Hg2SSe in P3m1 | PET-OMat-S (machine-learned potential) | arithmetic mean of the Voigt and Reuss shear moduli: 14.71 GPa | aggregate Young's modulus Y (VRH): 39.77 GPa | elastic constant C11: 64.26 GPa | elastic constant C12: 37.24 GPa | elastic constant C13: 30.49 GPa | elastic constant C33: 77.16 GPa
Ti4CN in No. 119 | DFT (PBEsol) | heat of formation: -1.05 eV/atom